At the r2SCAN on r2SCAN+rVV10 geometries level, an Al atom (in C2H6AlO; bonded to O and C, and to 2 O of the surface) of the adsorbed product of the step O-AlEt2* + H2O → O-AlEt(OH)* + C2H6 (earlier: AlEt3 monomer binds at O-H and loses Et as C2H6) on surface-hydroxylated (0001) α-Al$_{2}$O$_{3}$ (areal density of bridging OH = 15.3 nm⁻²) (areal coverage of 0.73 per square nanometer) (remark: the product may have lower forms) shows a Bader atomic charge q(Al) in the electronic ground state of 2.42 e, a Q$_{Bader}$ of Al (final state, incl. core-hole charge) of 2.73 e and an increase in the adsorbate's Bader electron population with the core hole (an overestimate of the charge transfer) of 0.27.